DFT results

SmNa$_{3}$Br$_{6}$ [R-3]
functional: r²SCAN+rVV10
average Bader charge of Na: 0.88 e
average Bader charge of Sm: 2.04 e
average Bader charge of Br: -0.78 e

AuCu$_{3}$Sr$_{4}$ [Pmm2]
functional: r2SCAN
average Bader charge of Sr: 1.25 e
average Bader charge of Cu: -1.13 e
average Bader charge of Au: -1.60 e